AlAsGeSe (space group P4/mmm) by PET-OMat-S (machine-learned potential) => V/N 20 A^3/atom
AgF₄H₂Li (space group P2/m) by vdW-DF2 => V/N 12 A^3/atom
1T-tin diselenide, free-standing 2D crystal, layer count 4 by PBE+D3 => EA 5.3 eV; vs expt.: SnSe2 (P-3m1): electron affinity = 5.18 eV (n-type)
B1 zirconium nitride, neutral Nᵢ, 32-atom simulation cell by PBE => N(E) within ~0.4 eV of EF 0.310 states/eV per atom
N₆Sc₅Y(100) (space group C2/m), 4.8 Å thick film by LDA => average nearest-neighbor distance 2.066 Å, slab thickness between the outermost nuclei 3.197 Å, closest atom–atom distance 1.998 Å
SiWO4 (space group Cmmm), (100) surface, 12.7 Å film by PBEsol => N(E) within ~0.2 eV of EF 0.123 states/eV per atom
CGe₃Si₁₂ (space group I4̄m2) by PET-MAD-S 1.6 (machine-learned potential) => V/N 19 A^3/atom
Sc3In2N5 (space group R-3m), neutral N vacancy (next to 6 In), 30-atom cell by PBEsol => calculated width of the largest electronic gap close to EF 0.340 eV, calculated occupied-unoccupied gap 0.000 eV
GeN₄Si₂ (space group P2₁/m) by revPBE+D3(BJ) => energy of mixing ΔE_mix (reference states: Si₃N₄ and Ge₃N₄, both in space group P63/m) 8.934 meV atom⁻¹
CsS₂Sb (space group P2₁/c), Cl_S (6-fold site), doped with 12.5% chlorine by PBE+D3(BJ) => calculated width of the largest electronic gap close to EF 0.726 eV, calculated occupied-unoccupied gap 0.556 eV
SnGe2Se2Te (space group P3m1), (11-20) surface, 4.2 Å film by PBE => surface energy σ 0.2 J m-2
beta-magnesium chloride (space group P3̄m1), neutral Cuᵢ, 27-atom host supercell, Cl-rich regime by rev-vdW-DF2 => formation energy E_f 4.0 eV